Compound, Symmetry, Method, Electron band mass [m₀]
ScIn₂AlN₄, C2/m, PBEsol, 0.19